Q: What does DFT-LDA give for tetragonal CsNaPdI2Br4 in I-4m2, tetragonal (under an applied pressure of 1.5 GPa)?
A: The volume is 29.0 Å³/atom.

Q: What does HSE06@PBE give for Al6TeSe2S3 in Cm?
A: The calculated smallest direct gap is 2.137 eV.